Computed values

Crystal  System  Functional  Remark  Activation barrier from the separately adsorbed reactants [eV]
reaction Ru(cymene)(tmm)* + O* → Ru(CH2C(CH)CH2)(cymene)* + OH* on Ru(0001) precovered with 5.0 O per nm²  1.59 nm² cell, cymene: p-cymene, tmm: trimethylenemethane  r2SCAN+rVV10//rev-vdW-DF2  the same calculation in rev-vdW-DF2 missed its lab check on clean surfaces' barriers  0.94
surface step Rh(CH2CHCH2)(CO)2* + O* → Rh(CO)2* + CH2CHCH2O* on an Rh(111) slab carrying 7.9 preadsorbed O atoms per nm²  supercell area of 1.01 nm²  optB88-vdW//rev-vdW-DF2  the same calculation in rev-vdW-DF2 missed its lab check on clean surfaces' barriers; the layer rearranges into a higher form than its reference, and a lower one may exist; the barrier may be too high, as the path starts above the reactants' lowest state; the search may have missed a lower arrangement of the layer; the barrier may be too low, as DFT didn't follow the whole path; DFT didn't follow the whole path  2.13
the reaction Ir(acac)(CO)2* + O* → Ir(acac)(CO)* + CO2* on Ir(211) precovered with 7.7 O per nm²  1.82 nm² cell, acac: acetylacetonate  optB88-vdW//rev-vdW-DF2  the same calculation in rev-vdW-DF2 missed its lab check on clean surfaces' barriers; an adsorbed state may be short-lived; it may split as it lands; the path may rise further; only an estimate, as no saddle converged  0.90
reaction CH3C(O)2CHC(CH2)O* + O* → CH3C(O)2CC(CH2)O* + OH* on the Mo(111) surface  -  rev-vdW-DF2  this method missed its lab check  1.63